First-principles data

- La4Pt3Ag [Pmm2, no. 25]: Meep, on r2SCAN wire-grid polarizer extinction ratio at 248 nm 26.1 dB, transmission of the wire grid at 248 nm 45 %
- Dy6IrO12 [R-3, no. 148]: Meep, on r2SCAN with the gap of HSE06 wire-grid polarizer extinction ratio at 248 nm 1.4 dB, transmission of the wire grid at 248 nm 94 %
- ScTe2 [Immm, no. 71]: Meep, on r2SCAN+rVV10 wire-grid polarizer extinction ratio at 248 nm 22.4 dB, transmission of the wire grid at 248 nm 45 %
- PdAsSe [P213, no. 198]: Meep, on r2SCAN+rVV10 wire-grid polarizer extinction ratio at 248 nm 23.2 dB, transmission of the wire grid at 248 nm 45 %
- LaPd3H6 [R3, no. 146]: Meep, on r2SCAN wire-grid polarizer extinction ratio at 248 nm 30.5 dB, transmission of the wire grid at 248 nm 44 %
- In3Te2 [R-3m, no. 166]: Meep, on r2SCAN+rVV10 wire-grid polarizer extinction ratio at 248 nm 17.4 dB, transmission of the wire grid at 248 nm 44 %
- Fe2Co3Al [Cmmm]: Meep, on r2SCAN wire-grid polarizer extinction ratio at 248 nm 20.3 dB, transmission of the wire grid at 248 nm 44 %
- Gd2MoO6 [C2/c]: Meep, on r2SCAN+U with the gap of HSE06 wire-grid polarizer extinction ratio at 248 nm 12.7 dB, transmission of the wire grid at 248 nm 64 %
- ZnFeGaO4 [Imma, no. 74]: Meep, on r2SCAN with the gap of HSE06 wire-grid polarizer extinction ratio at 248 nm 7.5 dB, transmission of the wire grid at 248 nm 76 %
- γ-Fe2SiO4: Meep, on r2SCAN+U with the gap of HSE06 wire-grid polarizer extinction ratio at 248 nm 2.7 dB, transmission of the wire grid at 248 nm 89 %
- Ta3FeRu2 [Cmmm, no. 65], gap: HSE06, wavelength: 248, period: 100, width: 30, height: 150: an index that was given by hand (remark: with an index that was given by hand) wire-grid polarizer extinction ratio at 248 nm 32.5 dB, transmission of the wire grid at 248 nm 49 %, n_film(248 nm) 2.27, k (film, λ = 248 nm) 2.86
- Ca2BiO4 [Pbam, no. 55]: Meep, on r2SCAN wire-grid polarizer extinction ratio at 248 nm 13.6 dB, transmission of the wire grid at 248 nm 62 %
- hcp Ni: Meep, on r2SCAN wire-grid polarizer extinction ratio at 248 nm 14.4 dB, transmission of the wire grid at 248 nm 39 %
- Na2HgPb [Cmcm, no. 63]: Meep, on r2SCAN+rVV10 wire-grid polarizer extinction ratio at 248 nm 11.8 dB, transmission of the wire grid at 248 nm 36 %
- ε-FeO(OH) [Pmn21, no. 31]: Meep, on r2SCAN+U with the gap of HSE06 wire-grid polarizer extinction ratio at 248 nm 24.5 dB, transmission of the wire grid at 248 nm 49 %
- MgVO3 [Cmcm, no. 63]: Meep, on r2SCAN with the gap of HSE06 wire-grid polarizer extinction ratio at 248 nm 2.7 dB, transmission of the wire grid at 248 nm 83 %
- calcium-ferrite-type CaCr2O4, gap: own, wavelength: 248, period: 100, width: 30, height: 150: Meep, on r2SCAN wire-grid polarizer extinction ratio at 248 nm 12.5 dB, transmission of the wire grid at 248 nm 63 %
- TiFeAs [Pnma]: Meep, on r2SCAN wire-grid polarizer extinction ratio at 248 nm 34.4 dB, transmission of the wire grid at 248 nm 44 %
- Tb7NiI12 [R-3, no. 148]: Meep, on r2SCAN with the gap of HSE06 wire-grid polarizer extinction ratio at 248 nm 22.3 dB, transmission of the wire grid at 248 nm 50 %
- MgV2O5 [Cmcm, no. 63]: Meep, on r2SCAN+U with the gap of HSE06 wire-grid polarizer extinction ratio at 248 nm 2.0 dB, transmission of the wire grid at 248 nm 92 %
- ScMnGe [P-62m, no. 189]: Meep, on r2SCAN wire-grid polarizer extinction ratio at 248 nm 31.5 dB, transmission of the wire grid at 248 nm 44 %
- RhSnTe [P21/c, no. 14]: Meep, on r2SCAN+rVV10 with the gap of HSE06 wire-grid polarizer extinction ratio at 248 nm 31.5 dB, transmission of the wire grid at 248 nm 49 %
- La2ZnFeO6 [R-3, no. 148], gap: G0W0, wavelength: 248, period: 100, width: 30, height: 150: Meep, on r2SCAN with the gap of VASP's G0W0@r2SCAN wire-grid polarizer extinction ratio at 248 nm 16.8 dB, transmission of the wire grid at 248 nm 50 %
- Fe8Al2Si [C2/m]: Meep, on r2SCAN wire-grid polarizer extinction ratio at 248 nm 23.6 dB, transmission of the wire grid at 248 nm 44 %